HSE run on BeCrO4 in I-4 finished: calculated smallest direct gap = 4.00 eV
r²SCAN run on triclinic Br6CsLiZn2 in P1, triclinic finished: optical dielectric constant calculated with r2SCAN = 3.14
r²SCAN run on orthorhombic ErNiSi2 in Cmcm, orthorhombic finished: ΔE_f = -0.86 eV/atom
r²SCAN run on LaRhBiSb in P4/nmm finished: volume = 26.4 Å³/atom
r2SCAN+rVV10 run on KLaOs4P4 in Cmmm finished: net spin moment = 0.00 μB per atom
r²SCAN run on trigonal BiMg2Ni3 in P-3m1, trigonal finished: ΔE_f = -0.01 eV/atom
r²SCAN run on monoclinic CoNaS2 in C2/c, monoclinic (remark: the magnetic order is undecided) finished: net spin moment = 0.00 μB per atom
r²SCAN run on Cs2NaMn3Sn3 in P6/mmm finished: calculated band gap = 0.00 eV
HSE run on orthorhombic BiF6KSr in Imm2, orthorhombic finished: ΔE_f = -3.11 eV/atom
HSE run on orthorhombic S6TlYZr in Imm2, orthorhombic finished: calculated band gap = 1.71 eV
HSE run on orthorhombic MnO4U in Imma, orthorhombic finished: calculated smallest direct gap = 1.47 eV
r²SCAN run on cubic perovskite CaCsF3 in Pm-3m, cubic finished: density = 4.15 g/cm3, ΔE vs. competing phases = -11 meV per atom, cohesion energy = 4.81 eV/atom